First-principles data

Calculations on ordered CoNiGe0.5Si1.5 [#6] with DFT-PBEsol yield a lattice constant a of 5.222 Å, a lattice constant b of 3.155 Å, a lattice constant c of 5.788 Å, a density of 6.829 g/cm³, a mean distance to the nearest neighbour of 2.270 Å and a β of the conventional cell of 90.03 °.